| crystal | space group | method | result |
|---|---|---|---|
| K2PdAs | Cmcm, no. 63 | DFT (PBEsol) | magnetization M 0.10 μB per atom |
| GaRhO3 | P63/mmc, no. 194 | r2SCAN meta-GGA | calculated Eg^dir 2.10 eV |